Calculated properties

Task: estimate the r2SCAN result for orthorhombic InBAl3Sb5 (space group Imm2, No. 44).
Answer: frequency of the lowest Γ-point optical mode (negative values denote imaginary frequencies) 38.68 cm^-1

Task: estimate the r2SCAN result for orthorhombic Pd2Al (space group Cmc21, No. 36).
Answer: frequency of the lowest Γ-point optical mode (negative values denote imaginary frequencies) 23.60 cm^-1

Task: estimate the r²SCAN+D3(BJ) result for monoclinic In4TeSe2S (space group Cm, No. 8) (biaxially strained by -4.5% in the (100) plane).
Answer: frequency of the lowest Γ-point optical mode (negative values denote imaginary frequencies) 39.44 cm^-1

Q: What does rVV10 give for Li2OsCl6 (space group R-3)?
A: The frequency of the lowest Γ-point optical mode (negative values denote imaginary frequencies) is 89.98 cm^-1.

Q: What does rVV10 give for P3Cl (space group Cmc21)?
A: The frequency of the lowest Γ-point optical mode (negative values denote imaginary frequencies) is -133.3 cm^-1.

Q: What does r2SCAN give for TiSi2C3 (space group P63mc)?
A: The frequency of the lowest Γ-point optical mode (negative values denote imaginary frequencies) is 57.99 cm^-1, the directionally averaged lattice thermal conductivity κ_L at 300 K is 123.9 W/(m K), the phonon thermal conductivity perpendicular to the c-axis at 300 K is 159.6 W/(m K), the κ_ph ∥ c at 300 K is 52.44 W/(m K) and the directionally averaged lattice thermal conductivity at 300 K without isotope scattering is 139.9 W/(m K).

Q: What does PBEsol give for 2H-AuAlO2?
A: The frequency of the lowest Γ-point optical mode (negative values denote imaginary frequencies) is 58.34 cm^-1.

Task: estimate the PET-OMat-S (machine-learned potential) result for RbMgBiBr6 (space group P312).
Answer: frequency of the lowest Γ-point optical mode (negative values denote imaginary frequencies) 26.88 cm^-1

Q: What does PBEsol give for tetragonal Ca2ZnPtN (space group P4/mmm, No. 123)?
A: The frequency of the lowest Γ-point optical mode (negative values denote imaginary frequencies) is 22.54 cm^-1.

Task: estimate the PBEsol result for rhombohedral In5Al3As8 (space group R3m, No. 160).
Answer: frequency of the lowest Γ-point optical mode (negative values denote imaginary frequencies) 24.58 cm^-1, directionally averaged lattice thermal conductivity κ_L at 300 K 12.81 W/(m K), phonon thermal conductivity perpendicular to the c-axis at 300 K 14.91 W/(m K), κ_ph ∥ c at 300 K 8.613 W/(m K) and directionally averaged lattice thermal conductivity at 300 K without isotope scattering 12.82 W/(m K)

Task: estimate the HSE06 result for tetragonal TaNi4 (space group I4/m, No. 87).
Answer: frequency of the lowest Γ-point optical mode (negative values denote imaginary frequencies) 153.4 cm^-1

Q: What does PET-OMAD-S (machine-learned potential) give for hexagonal Ni3Sn?
A: The frequency of the lowest Γ-point optical mode (negative values denote imaginary frequencies) is 99.60 cm^-1.

Q: What does PBEsol0 give for tetragonal BaSrCa2Sb2O (space group I4mm, No. 107) (biaxially strained by -3.6% in the (001) plane)?
A: The frequency of the lowest Γ-point optical mode (negative values denote imaginary frequencies) is 65.81 cm^-1.

Q: What does PBEsol give for rhombohedral CdHgS2 (space group R3m, No. 160)?
A: The frequency of the lowest Γ-point optical mode (negative values denote imaginary frequencies) is 30.72 cm^-1 and the phonon thermal conductivity perpendicular to the c-axis at 300 K is 2.656 W/(m K).

Task: estimate the HSE06 result for hexagonal ScInSe2 (space group P63/mmc, No. 194) (at the lattice parameters of ScInS2).
Answer: frequency of the lowest Γ-point optical mode (negative values denote imaginary frequencies) 49.54 cm^-1

Task: estimate the PET-OMat-S (machine-learned potential) result for monoclinic Sc4TiVPd6 (space group C2/m, No. 12).
Answer: frequency of the lowest Γ-point optical mode (negative values denote imaginary frequencies) -38.71 cm^-1

Q: What does r2SCAN give for CsAuZrF6 (space group C2)?
A: The frequency of the lowest Γ-point optical mode (negative values denote imaginary frequencies) is -146.7 cm^-1, the mean clamped-ion dielectric constant is 2.180 and the long-wavelength index of refraction (isotropic average) is 1.476.

Task: estimate the PBEsol result for orthorhombic HZO (space group Cmmm, No. 65) (under 9 GPa pressure).
Answer: frequency of the lowest Γ-point optical mode (negative values denote imaginary frequencies) 55.95 cm^-1

Q: What does PBEsol give for orthorhombic strontium peroxide (space group Immm, No. 71) (under 2.5 GPa pressure)?
A: The frequency of the lowest Γ-point optical mode (negative values denote imaginary frequencies) is 192.7 cm^-1.

Q: What does PET-MAD-S 1.6 (machine-learned potential) give for rhombohedral InAl4NAs4 (space group R3m, No. 160)?
A: The frequency of the lowest Γ-point optical mode (negative values denote imaginary frequencies) is 45.97 cm^-1.

Q: What does PET-OMat-S (machine-learned potential) give for AgZn2GaS4 (space group I-42m)?
A: The frequency of the lowest Γ-point optical mode (negative values denote imaginary frequencies) is 54.45 cm^-1, the directionally averaged lattice thermal conductivity κ_L at 300 K is 4.409 W/(m K), the phonon thermal conductivity perpendicular to the c-axis at 300 K is 4.497 W/(m K), the κ_ph ∥ c at 300 K is 4.234 W/(m K) and the directionally averaged lattice thermal conductivity at 300 K without isotope scattering is 4.459 W/(m K).

Task: estimate the PET-OMat-S (machine-learned potential) result for tetragonal Ti3Cu4 (space group I4/mmm, No. 139).
Answer: frequency of the lowest Γ-point optical mode (negative values denote imaginary frequencies) 111.2 cm^-1

Task: estimate the r2SCAN result for CuBiW2O8 (space group P1).
Answer: frequency of the lowest Γ-point optical mode (negative values denote imaginary frequencies) 41.80 cm^-1

Q: What does PBEsol give for tetragonal LiYS2 (space group I41/amd, No. 141) (under biaxial strain of +1.6% in the (001) plane, other dimensions fixed)?
A: The frequency of the lowest Γ-point optical mode (negative values denote imaginary frequencies) is 103.1 cm^-1, the mean clamped-ion dielectric constant is 6.206, the long-wavelength index of refraction (isotropic average) is 2.491 and the birefringence (n_e − n_o) is -0.041.